Relaxed structures from a DFT study of these cases:
- an N dangling bond (backed by three Si) with added F near the interface of Si3N4 on Si(111)
- an N dangling bond (backed by three Si) near the interface of Si3N4 on Si(111)

They can include metastable forms and reference structures, such as a clean host or a free molecule. Learned potentials proposed many of the starting structures, and made any amorphous part.

A periodic cell (FH25N83Si172, charge -1), relaxed in r2SCAN:
281
Lattice="11.5491 0 0 0 13.3358 0 -0.9832 0.6514 26.3475" pbc="T T T"
Si 1.61 3.367 0.518
Si 7.413 6.503 0.472
Si 11.121 6.677 0.457
Si 3.585 6.884 0.646
Si 1.808 10.164 0.648
Si 11.227 0.3 0.729
Si 5.271 3.581 0.718
Si 3.495 0.178 0.781
Si 5.705 10.241 0.822
Si 9.328 10.231 0.939
Si 9.334 3.382 1.025
Si 7.503 0.189 1.158
Si 1.607 5.666 1.217
Si 11.326 8.994 1.236
Si 7.484 8.846 1.427
Si 3.694 9.088 1.472
Si 1.579 12.381 1.485
Si 3.484 2.369 1.593
Si 7.255 2.472 1.63
Si 5.439 5.739 1.559
Si 9.312 5.665 1.608
Si 5.467 12.437 1.615
Si 11.317 2.397 1.732
Si 9.44 12.413 1.811
Si 1.659 5.677 3.689
Si 11.333 9.004 3.704
Si 3.643 9.046 3.828
Si 7.462 8.972 3.82
Si 3.562 2.378 3.933
Si 5.516 5.733 3.913
Si 9.354 5.707 3.943
Si 1.639 12.387 3.856
Si 5.493 12.423 3.938
Si 7.388 2.41 3.963
Si 11.307 2.37 4.038
Si 9.432 12.386 4.088
Si 1.693 7.898 4.542
Si 3.563 4.609 4.646
Si 9.414 7.942 4.634
Si 7.43 11.243 4.617
Si 3.574 11.266 4.62
Si 5.488 1.293 4.749
Si 7.424 4.614 4.731
Si 11.312 4.616 4.675
Si 5.53 7.945 4.69
Si 11.342 11.201 4.672
Si 1.673 1.245 4.754
Si 9.333 1.296 4.765
Si 1.698 7.9 6.934
Si -0.253 4.596 7.036
Si 3.591 4.587 7.029
Si 5.521 7.944 7.038
Si 9.394 7.931 6.991
Si -0.217 11.267 7.005
Si 3.595 11.268 6.959
Si 7.423 11.27 6.986
Si 1.686 1.261 7.098
Si 5.518 1.282 7.087
Si 9.344 1.273 7.11
Si 7.45 4.601 7.069
Si 1.693 10.136 7.715
Si 9.376 10.172 7.693
Si -0.226 6.815 7.772
Si 3.606 6.795 7.803
Si 7.446 6.828 7.788
Si 5.502 10.179 7.799
Si -0.254 13.502 7.847
Si 3.614 13.459 7.815
Si 1.659 3.499 7.863
Si 5.533 3.503 7.879
Si 9.364 3.486 7.886
Si 7.413 13.479 7.885
Si 1.696 10.171 10.032
Si 9.389 10.182 10.004
Si -0.221 6.804 10.117
Si 7.428 6.811 10.129
Si 3.64 13.448 10.145
Si 1.654 3.505 10.239
Si 3.628 6.765 10.166
Si 5.503 10.18 10.157
Si -0.243 13.542 10.216
Si 5.574 3.492 10.259
Si 9.355 3.462 10.26
Si 7.409 13.472 10.275
Si -0.237 9.064 10.719
Si 3.559 9.007 10.81
Si 7.482 9.064 10.757
Si 3.615 2.341 10.852
Si 9.363 5.726 10.876
Si 1.7 12.381 10.884
Si 9.387 12.357 10.882
Si 1.688 5.74 11.028
Si -0.267 2.429 11.136
Si 5.554 5.707 11.096
Si 5.483 12.347 11.13
Si 7.453 2.336 11.186
Si -0.255 9.069 13.007
Si 7.458 9.084 13.047
Si 3.61 2.327 13.149
Si 3.466 9.018 13.113
Si 9.356 5.798 13.193
Si 9.395 12.334 13.201
Si 1.679 12.439 13.22
Si 1.771 5.788 13.42
Si 5.595 5.712 13.529
Si -0.286 2.566 13.571
Si 5.405 12.29 13.571
Si 7.478 2.293 13.666
Si 5.492 8.084 13.832
Si 9.378 8.044 13.862
Si -0.187 11.242 13.892
Si 7.465 11.223 13.994
Si 1.668 1.347 14.061
Si 3.641 4.462 14.092
Si 1.532 8.041 14.097
Si -0.263 5.033 14.224
Si 3.387 11.089 14.158
Si 9.549 1.057 14.289
Si 7.625 4.661 14.34
Si 5.32 1.186 14.359
N 5.584 8.891 15.342
H 7.695 10.997 15.454
N 9.649 8.245 15.584
N 0.169 11.216 15.628
N 3.542 3.867 15.692
N 1.965 1.434 15.767
H 7.011 2.244 15.791
N 10.957 5.897 15.809
N 1.005 8.416 15.803
H 6.479 8.841 15.819
N 2.999 10.36 15.762
N 9.874 13.581 15.837
H 9.347 9.147 15.943
N 8.043 4.873 16.036
N 4.78 1.221 16.082
Si 3.352 2.242 16.33
Si -0.462 7.627 16.329
Si 1.344 10.079 16.326
H 1.457 0.853 16.441
Si 4.437 9.547 16.441
Si 9.667 5.059 16.635
H -0.345 3.259 16.693
Si -0.588 12.375 16.658
N 7.102 2.338 16.802
N 10.21 3.427 16.806
H 4.609 7.348 16.991
N 5.294 10.804 17.21
N 7.096 13.089 17.232
Si 8.796 13.381 17.178
Si 7.048 4.017 17.267
Si 3.976 4.418 17.294
Si 5.96 1.181 17.39
N 4.084 8.134 17.369
H 3.282 12.947 17.382
N 5.584 4.724 17.49
H 8.132 7.886 17.538
N 9.638 11.897 17.637
H 2.716 6.397 17.661
N 0.563 13.068 17.772
N 3.29 2.877 17.908
Si 6.634 11.549 17.914
N 0.999 10.4 18.019
N 2.832 5.465 18.054
N 10.8 8.185 18.058
N 9.54 5.855 18.163
N 3.147 12.429 18.238
H 0.122 0.499 18.276
Si 9.591 2.764 18.254
N 9.395 1.076 18.406
Si 9.213 7.483 18.427
N 8.117 3.657 18.646
N 7.802 10.376 18.552
Si 4.342 11.264 18.631
Si 1.581 11.963 18.668
H 10.177 5.469 18.854
N 5.158 1.446 19.049
Si 4.328 8.432 19.047
Si 0.09 9.347 19.048
H 0.153 3.537 19.087
Si 9.218 11.213 19.124
N 3.655 9.935 19.255
N 5.763 12.065 19.289
N -0.637 2.972 19.37
N 6.035 8.187 19.417
H 7.353 1.119 19.531
Si 3.78 2.559 19.474
Si 3.034 5.6 19.742
Si 7.231 9.332 19.742
Si 8.699 0.678 19.916
H 1.782 1.449 19.954
N 3.599 7.207 20.014
N 8.4 7.839 20.021
N 10.354 10.19 20
Si 5.579 13.51 20.138
Si 7.741 4.204 20.19
N 4.029 4.172 20.289
N 8.582 12.338 20.286
N 6.573 5.455 20.362
N 1.151 8.969 20.397
N 1.61 11.945 20.422
N 2.468 1.955 20.509
Si 6.74 7.081 20.506
N 1.533 6.106 20.639
H 9.012 7.931 20.84
Si 10.362 3.183 20.947
Si 2.204 7.691 20.878
N 9.23 4.507 20.966
N 9.188 1.823 21.137
N 6.722 3.211 21.225
Si 5.468 4.416 21.243
F 4.652 9.152 21.302
N 7.115 10.004 21.304
Si 1.435 10.453 21.329
N 4.43 12.955 21.3
N 6.665 0.539 21.545
Si 2.858 12.434 21.618
N 0.26 3.908 21.772
Si 10.255 10.153 21.773
Si 7.737 11.607 21.752
Si 7.617 1.942 21.942
Si 0.585 5.56 21.915
Si 2.103 1.9 22.213
N 6.497 7.406 22.213
N 2.833 10.824 22.296
Si 9.396 5.029 22.547
N 10.636 6.241 22.496
N 2.655 8.11 22.541
N 0.213 10.453 22.504
Si 3.734 9.45 22.573
N 9.159 11.231 22.585
Si 5.533 13.121 22.597
Si 6.519 9.027 22.674
N 9.628 8.759 22.757
N 2.454 13.608 22.777
N 5.157 4.993 22.891
N 6.53 11.873 23.111
N 0.636 1.934 23.198
N 3.343 2.669 23.254
H 2.402 5.288 23.312
N 8.011 5.483 23.341
N 1.499 5.749 23.409
Si 6.427 6.128 23.404
Si 0.118 3.546 23.504
N 9.969 3.667 23.488
Si 10.423 7.494 23.645
N 5.055 9.456 23.601
N 7.822 1.915 23.651
Si 8.951 9.992 23.783
Si 1.845 7.407 23.895
N 4.999 0.604 24.009
Si 3.323 1.046 24.032
Si 4.39 3.843 24.013
N 0.357 8.195 24.193
N 7.37 9.584 24.152
Si 0.221 9.953 24.162
Si 6.025 10.694 24.282
Si 6.378 1.556 24.56
Si 9.125 2.677 24.6
Si 0.606 1.7 24.903
N 5.617 3.005 24.891
N 10.219 10.253 24.899
Si 8.318 5.685 25.016
H 3.824 7.844 25.005
H 2.066 11.224 24.973
N 9.64 6.867 25.13
N 0.653 3.454 25.199
H 6.293 3.69 25.225
N 6.702 6.444 25.18
N 2.885 7.535 25.25
N 1.2 10.792 25.265
H 10.201 11.201 25.259
N 2.184 0.966 25.389
N 10.353 1.454 25.353
N 3.847 4.663 25.41
H 3.349 5.545 25.353
H 5.165 12.412 25.435
N 8.504 4.024 25.627
N 5.174 11.403 25.551
H 7.684 13.352 25.606
N 7.087 0.792 25.871
H 8.151 11.297 25.861

A periodic cell (FH25N83Si172, net moment 1 μB), relaxed in r2SCAN:
281
Lattice="11.5491 0 0 0 13.3358 0 -0.9832 0.6514 26.3475" pbc="T T T"
Si 7.445 6.505 0.448
Si 1.621 3.404 0.487
Si 11.158 6.687 0.458
Si 3.642 6.939 0.532
Si 1.817 10.186 0.638
Si 11.219 0.317 0.727
Si 5.284 3.611 0.688
Si 5.702 10.219 0.746
Si 3.485 0.199 0.768
Si 9.337 10.244 0.924
Si 9.352 3.388 1.001
Si 7.492 0.185 1.143
Si 1.671 5.705 1.168
Si 11.34 9.012 1.225
Si 7.497 8.858 1.403
Si 5.462 5.772 1.523
Si 3.708 9.102 1.465
Si 1.579 12.4 1.494
Si 3.5 2.397 1.57
Si 7.27 2.481 1.606
Si 9.346 5.673 1.598
Si 5.464 12.423 1.562
Si 11.344 2.42 1.719
Si 9.439 12.427 1.802
Si 1.684 5.698 3.654
Si 11.336 9.017 3.697
Si 7.463 8.984 3.797
Si 3.643 9.054 3.818
Si 3.565 2.395 3.911
Si 7.393 2.424 3.941
Si 9.363 5.72 3.93
Si 5.522 5.752 3.883
Si 1.635 12.397 3.861
Si 5.488 12.419 3.895
Si 11.312 2.386 4.024
Si 9.431 12.395 4.08
Si 1.699 7.909 4.537
Si 3.577 4.628 4.634
Si 9.417 7.957 4.625
Si 3.578 11.275 4.617
Si 7.429 11.253 4.606
Si 1.681 1.261 4.745
Si 5.494 1.295 4.719
Si 7.429 4.631 4.714
Si 11.333 4.637 4.651
Si 5.537 7.959 4.681
Si 11.34 11.209 4.682
Si 9.339 1.309 4.753
Si 1.698 7.906 6.928
Si -0.248 4.609 7.016
Si 3.593 4.6 7.018
Si 9.387 7.939 6.984
Si 5.521 7.953 7.03
Si -0.228 11.27 7.018
Si 3.595 11.273 6.957
Si 7.416 11.277 6.976
Si 1.683 1.271 7.088
Si 5.516 1.289 7.064
Si 9.342 1.283 7.098
Si 7.448 4.615 7.055
Si 1.695 10.14 7.719
Si 9.362 10.176 7.712
Si -0.228 6.825 7.766
Si 3.609 6.807 7.805
Si 7.445 6.84 7.796
Si 5.504 10.185 7.804
Si -0.256 13.511 7.845
Si 3.617 13.469 7.806
Si 1.661 3.51 7.854
Si 5.537 3.513 7.867
Si 9.367 3.499 7.869
Si 7.412 13.488 7.874
Si 1.692 10.17 10.038
Si 9.358 10.175 10.029
Si -0.23 6.808 10.11
Si 7.418 6.819 10.142
Si 3.634 13.454 10.137
Si 1.645 3.511 10.229
Si 5.57 3.502 10.25
Si 9.348 3.469 10.245
Si 3.627 6.773 10.171
Si 5.498 10.182 10.164
Si -0.254 13.545 10.213
Si 7.4 13.477 10.265
Si -0.246 9.07 10.719
Si 3.613 2.352 10.841
Si 3.562 9.014 10.837
Si 7.457 9.06 10.828
Si 9.361 5.73 10.882
Si 1.696 12.385 10.879
Si 9.377 12.361 10.89
Si 1.685 5.747 11.021
Si -0.276 2.434 11.131
Si 5.552 5.714 11.116
Si 5.477 12.354 11.125
Si 7.449 2.342 11.175
Si -0.28 9.072 13.003
Si 3.598 2.336 13.135
Si 3.469 9.03 13.145
Si 7.405 9.073 13.138
Si 9.346 5.793 13.199
Si 9.376 12.332 13.21
Si 1.669 12.435 13.211
Si 1.765 5.796 13.408
Si 7.463 2.294 13.649
Si -0.303 2.561 13.566
Si 5.587 5.718 13.558
Si 5.397 12.305 13.562
Si 9.367 8.039 13.879
Si -0.199 11.244 13.896
Si 1.663 1.346 14.039
Si 5.446 8.083 13.974
Si 7.451 11.232 14.029
Si 3.636 4.463 14.103
Si 1.524 8.054 14.089
Si -0.26 5.034 14.229
Si 3.386 11.106 14.177
Si 9.535 1.052 14.312
Si 5.312 1.204 14.351
Si 7.633 4.649 14.357
H 7.646 11.025 15.495
N 9.673 8.218 15.592
N 5.437 8.737 15.569
N 0.145 11.211 15.627
N 1.951 1.419 15.741
N 3.51 3.86 15.698
H 7.1 2.144 15.791
N -0.556 5.867 15.833
N 1.026 8.42 15.799
N 2.998 10.422 15.798
N 9.837 13.566 15.859
N 8.082 4.808 16.045
H 9.342 9.099 15.977
N 4.775 1.227 16.071
H 6.223 8.447 16.149
Si 3.327 2.221 16.328
Si -0.434 7.615 16.334
Si 1.328 10.094 16.334
H 1.507 0.762 16.394
Si 4.324 9.546 16.598
H -0.304 3.187 16.694
Si 9.707 5.007 16.661
Si -0.595 12.377 16.669
N 7.155 2.248 16.802
N 10.263 3.383 16.852
Si 8.762 13.347 17.211
Si 7.09 3.934 17.272
Si 4.003 4.377 17.293
N 7.043 13.01 17.274
Si 5.946 1.152 17.385
H 3.301 7.535 17.412
N 5.612 4.609 17.497
H 3.488 12.461 17.535
H 8.186 7.88 17.552
N 5.221 10.569 17.623
H 1.966 5.4 17.683
N 3.714 8.415 17.71
N 9.656 11.885 17.668
N 0.631 13.058 17.72
N 3.231 2.854 17.901
N 2.908 5.506 18.043
N 0.986 10.394 18.021
N 10.835 8.154 18.05
Si 6.588 11.51 18.056
H 0.273 0.541 18.207
N 9.561 5.812 18.174
Si 9.634 2.706 18.291
N 9.4 1.03 18.437
Si 9.266 7.441 18.426
N 3.194 12.153 18.455
N 8.16 3.604 18.648
N 7.821 10.37 18.58
Si 1.539 11.942 18.706
N 5.147 1.463 19.002
H 10.018 5.363 18.961
Si 0.092 9.33 19.056
Si 4.41 11.121 19.106
H 0.103 3.591 19.158
Si 9.236 11.205 19.159
Si 4.432 8.33 19.256
N -0.601 2.915 19.43
N 6.135 8.121 19.401
H 7.354 1.081 19.536
Si 3.735 2.529 19.469
N 5.798 12.091 19.45
Si 3.06 5.566 19.758
Si 7.331 9.273 19.751
H 1.52 1.991 19.919
Si 8.7 0.655 19.954
N 8.479 7.775 20.021
N 10.343 10.145 20.011
N 3.735 7.087 20.143
N 4.018 9.752 20.128
Si 7.776 4.161 20.188
Si 5.557 13.611 20.169
N 4.051 4.139 20.273
N 6.598 5.402 20.305
N 8.609 12.322 20.335
N 1.184 8.992 20.358
N 1.494 11.973 20.429
N 2.367 1.982 20.485
N 1.535 6.132 20.544
Si 6.828 7.007 20.489
Si 2.259 7.723 20.849
H 9.091 7.866 20.84
N 9.273 4.525 20.94
Si 10.372 3.163 21.012
N 9.18 1.815 21.16
N 6.754 3.199 21.229
Si 5.492 4.39 21.224
N 7.241 9.932 21.303
N 4.295 13.3 21.279
Si 1.403 10.482 21.375
N 6.636 0.561 21.56
Si 2.753 12.574 21.597
F 5.018 11.129 21.665
N 0.338 3.931 21.791
Si 10.238 10.102 21.791
Si 7.771 11.582 21.797
Si 0.686 5.594 21.912
Si 7.608 1.925 21.971
Si 3.943 9.83 22.007
Si 2.043 1.955 22.208
N 6.558 7.341 22.165
N 2.742 10.986 22.322
N 2.785 8.339 22.366
Si 9.43 5.048 22.527
N -0.827 6.206 22.54
N 0.176 10.432 22.514
Si 6.631 8.948 22.641
N 9.177 11.181 22.631
Si 5.489 13.088 22.569
N 9.641 8.702 22.78
N 2.353 13.673 22.801
N 5.187 4.969 22.875
H 2.645 5.524 23.071
N 0.57 1.935 23.195
N 5.103 9.426 23.248
N 6.639 11.955 23.18
N 3.312 2.691 23.253
N 8.055 5.496 23.33
N 1.728 5.92 23.279
N 9.945 3.623 23.41
Si 6.453 6.1 23.391
Si 0.093 3.542 23.491
N 7.798 1.908 23.671
Si 10.521 7.485 23.659
Si 2.037 7.596 23.735
Si 8.959 9.934 23.818
Si 3.285 1.067 24.016
Si 4.38 3.84 23.999
N 4.944 13.888 24.015
N 0.465 8.215 24.145
Si 6.004 10.64 24.143
N 7.362 9.522 24.157
Si 0.243 9.955 24.166
Si 6.336 1.502 24.553
Si 9.109 2.672 24.579
Si 0.578 1.716 24.895
N 5.584 2.966 24.885
H 3.925 8.098 24.943
N 10.235 10.195 24.932
Si 8.364 5.704 25.001
H 2.097 11.184 24.964
N 9.7 6.872 25.134
N 0.629 3.501 25.168
H 6.279 3.641 25.201
N 6.739 6.443 25.164
N 3.014 7.691 25.157
H 4.981 12.262 25.249
H 3.399 5.594 25.298
N 1.194 10.837 25.263
H 10.201 11.153 25.266
N 2.152 1.006 25.391
N 10.343 1.475 25.358
N 3.872 4.7 25.386
N 5.091 11.262 25.432
N 8.544 4.038 25.606
H 7.615 13.284 25.588
H 8.158 11.296 25.843
N 7.065 0.754 25.862

A periodic cell (FH25N83Si172, net moment 1 μB), relaxed in r2SCAN:
281
Lattice="11.5491 0 0 0 13.3358 0 -0.9832 0.6514 26.3475" pbc="T T T"
Si 11.154 6.681 0.45
Si 1.621 3.385 0.492
Si 7.445 6.489 0.455
Si 3.623 6.931 0.546
Si 1.817 10.177 0.62
Si 11.218 0.306 0.708
Si 5.276 3.598 0.673
Si 3.499 0.18 0.751
Si 5.785 10.178 0.825
Si 9.341 10.221 0.93
Si 9.351 3.385 1.002
Si 7.494 0.199 1.128
Si 1.66 5.69 1.175
Si 11.348 9.001 1.237
Si 3.723 9.103 1.45
Si 5.456 5.759 1.517
Si 7.544 8.804 1.469
Si 1.584 12.394 1.476
Si 3.505 2.378 1.57
Si 7.265 2.487 1.617
Si 9.351 5.663 1.602
Si 5.48 12.41 1.568
Si 11.34 2.404 1.715
Si 9.434 12.416 1.78
Si 1.684 5.695 3.658
Si 11.349 9.014 3.703
Si 7.487 8.967 3.84
Si 3.65 9.055 3.807
Si 1.643 12.395 3.848
Si 3.572 2.39 3.91
Si 7.397 2.428 3.948
Si 9.367 5.72 3.934
Si 5.525 5.752 3.878
Si 5.499 12.423 3.898
Si 11.315 2.381 4.02
Si 9.435 12.394 4.062
Si 1.712 7.908 4.539
Si 3.582 4.625 4.631
Si 9.441 7.949 4.65
Si 3.587 11.276 4.61
Si 7.439 11.252 4.609
Si 1.686 1.257 4.74
Si 5.501 1.298 4.726
Si 9.343 1.305 4.75
Si 7.432 4.635 4.718
Si 11.336 4.632 4.652
Si 5.54 7.956 4.684
Si 11.345 11.212 4.675
Si 1.706 7.908 6.93
Si -0.244 4.608 7.016
Si 3.598 4.602 7.017
Si 9.401 7.938 7.002
Si 5.524 7.954 7.032
Si -0.224 11.272 7.014
Si 3.6 11.275 6.951
Si 7.423 11.28 6.978
Si 1.687 1.27 7.084
Si 5.521 1.294 7.068
Si 9.346 1.283 7.095
Si 7.451 4.621 7.058
Si 1.701 10.145 7.717
Si 9.366 10.178 7.717
Si -0.215 6.823 7.771
Si 3.615 6.809 7.809
Si 7.45 6.845 7.799
Si 5.508 10.187 7.801
Si -0.252 13.513 7.842
Si 3.621 13.47 7.803
Si 1.666 3.51 7.85
Si 5.541 3.519 7.87
Si 9.37 3.5 7.866
Si 7.416 13.491 7.875
Si 1.696 10.178 10.037
Si 9.357 10.18 10.035
Si -0.223 6.812 10.112
Si 7.422 6.829 10.143
Si 3.637 13.46 10.132
Si 1.65 3.516 10.225
Si 9.35 3.474 10.24
Si 3.632 6.781 10.174
Si 5.5 10.188 10.161
Si -0.251 13.55 10.21
Si 5.574 3.512 10.252
Si 7.403 13.484 10.264
Si -0.243 9.076 10.713
Si 3.617 2.357 10.835
Si 3.566 9.023 10.841
Si 7.452 9.066 10.84
Si 9.364 5.735 10.875
Si 1.7 12.394 10.877
Si 9.379 12.368 10.887
Si 1.691 5.751 11.018
Si -0.273 2.441 11.123
Si 5.557 5.726 11.118
Si 5.48 12.359 11.121
Si 7.452 2.349 11.175
Si -0.28 9.083 12.996
Si 3.604 2.347 13.127
Si 9.35 5.802 13.19
Si 3.472 9.045 13.152
Si 7.394 9.083 13.154
Si 9.377 12.347 13.204
Si 1.671 12.452 13.209
Si 1.772 5.806 13.402
Si 7.465 2.305 13.649
Si -0.301 2.573 13.555
Si 5.594 5.738 13.56
Si 5.4 12.314 13.558
Si 9.364 8.049 13.866
Si -0.2 11.257 13.883
Si 1.665 1.367 14.033
Si 5.433 8.098 14.011
Si 7.455 11.245 14.028
Si 3.646 4.479 14.085
Si 1.525 8.066 14.08
Si -0.255 5.041 14.212
Si 3.385 11.123 14.178
Si 9.535 1.069 14.301
Si 5.313 1.208 14.347
Si 7.637 4.66 14.351
H 7.647 11.038 15.494
N 9.674 8.224 15.578
N 5.389 8.715 15.625
N 0.142 11.225 15.615
N 1.95 1.454 15.737
N 3.531 3.876 15.68
H 7.052 2.166 15.792
N -0.548 5.872 15.819
N 1.028 8.433 15.791
N 2.992 10.456 15.808
N 9.841 13.583 15.849
N 8.092 4.815 16.04
H 9.34 9.101 15.968
N 4.772 1.224 16.066
H 6.145 8.379 16.22
Si 3.341 2.241 16.313
Si -0.434 7.619 16.312
Si 1.321 10.111 16.321
H 1.522 0.784 16.385
Si 9.719 5.005 16.648
Si 4.298 9.582 16.636
H -0.301 3.175 16.683
Si -0.59 12.398 16.655
N 7.129 2.264 16.803
N 10.267 3.379 16.838
N 7.038 13.013 17.248
Si 8.757 13.355 17.193
Si 7.091 3.951 17.267
Si 4.021 4.404 17.271
Si 5.937 1.149 17.39
N 5.625 4.654 17.488
H 3.225 7.627 17.502
H 8.179 7.834 17.523
H 3.505 12.416 17.565
H 1.974 5.404 17.663
N 5.206 10.584 17.675
N 9.666 11.904 17.655
N 0.645 13.07 17.707
N 3.651 8.507 17.784
N 3.27 2.88 17.882
N 2.916 5.532 18.019
N 10.825 8.154 18.026
N 0.973 10.409 18.009
Si 6.603 11.51 18.034
H 0.288 0.557 18.19
N 9.589 5.8 18.169
Si 9.629 2.714 18.28
N 9.367 1.042 18.422
Si 9.264 7.424 18.405
N 7.843 10.362 18.521
N 3.205 12.161 18.501
N 8.158 3.615 18.64
Si 1.54 11.948 18.702
H 10.096 5.365 18.932
N 5.13 1.429 19.018
Si 0.07 9.332 19.02
Si 9.236 11.215 19.134
H 0.186 3.442 19.157
Si 4.448 11.178 19.197
Si 4.434 8.385 19.295
N -0.619 2.892 19.424
N 6.126 8.122 19.362
Si 3.764 2.558 19.45
N 5.887 12.084 19.466
H 7.326 1.083 19.564
Si 3.066 5.576 19.733
Si 7.331 9.273 19.688
Si 8.685 0.668 19.943
H 1.771 1.45 19.958
N 8.472 7.781 19.992
N 10.333 10.142 19.991
N 3.702 7.12 20.128
Si 7.773 4.173 20.179
Si 5.562 13.579 20.206
N 4.052 4.166 20.263
N 6.6 5.423 20.291
N 1.167 8.985 20.32
N 4.126 9.813 20.257
N 8.605 12.332 20.307
N 1.448 11.996 20.424
N 2.442 2.008 20.481
N 1.514 6.103 20.519
Si 6.822 7.024 20.469
Si 2.195 7.683 20.812
H 9.077 7.875 20.815
N 9.269 4.513 20.936
Si 10.363 3.147 20.998
N 9.151 1.815 21.157
N 6.744 3.232 21.219
Si 5.491 4.421 21.217
N 7.191 9.96 21.218
N 4.342 12.917 21.228
Si 1.303 10.487 21.312
N 6.517 0.624 21.605
Si 2.749 12.495 21.631
Si 7.752 11.583 21.735
N 0.329 3.909 21.775
Si 10.187 10.077 21.772
Si 0.654 5.571 21.886
Si 7.561 1.933 21.959
Si 3.745 9.648 22.032
N 6.526 7.379 22.137
Si 2.066 1.992 22.196
N 2.655 10.886 22.261
N 2.728 8.23 22.361
Si 9.423 5.045 22.516
N 10.702 6.215 22.5
N 0.124 10.405 22.491
Si 6.585 9.004 22.557
N 9.138 11.158 22.592
Si 5.382 13.037 22.659
N 2.44 13.719 22.748
N 9.587 8.682 22.756
N 5.171 5.025 22.856
N 6.616 11.921 23.029
H 2.589 5.477 23.087
N 5.056 9.562 23.077
N 0.588 1.931 23.188
N 3.288 2.768 23.247
N 8.047 5.517 23.314
N 1.67 5.874 23.28
N 9.966 3.658 23.43
Si 6.452 6.138 23.371
Si 0.11 3.543 23.49
Si 10.478 7.478 23.636
F 4.286 11.954 23.562
N 7.811 1.981 23.653
Si 1.967 7.543 23.758
Si 8.886 9.922 23.786
N 5.015 0.802 23.965
Si 3.327 1.128 24.007
Si 4.37 3.909 23.995
N 0.42 8.205 24.132
N 7.27 9.545 24.083
Si 0.189 9.945 24.149
Si 5.912 10.716 24.066
Si 6.362 1.671 24.554
Si 9.123 2.695 24.576
Si 0.595 1.714 24.888
N 5.629 3.14 24.913
H 3.907 7.96 24.942
N 10.174 10.167 24.899
H 2.023 11.229 24.91
Si 8.355 5.71 24.99
N 9.686 6.872 25.125
N 0.645 3.493 25.17
H 6.298 3.848 25.204
N 6.731 6.454 25.155
N 2.954 7.68 25.159
N 1.147 10.835 25.234
N 10.352 1.48 25.346
H 3.148 5.483 25.345
H 10.136 11.11 25.269
N 2.176 1.008 25.371
N 3.803 4.714 25.39
H 5.019 12.187 25.393
H 7.587 13.381 25.535
N 8.548 4.056 25.609
N 5.351 11.246 25.588
H 8.15 11.242 25.848
N 7.084 0.869 25.851
